crystal	space group	theory	ΔHf [eV per atom]
Cs4CeF7	C2/m	r2SCAN+U	-3.4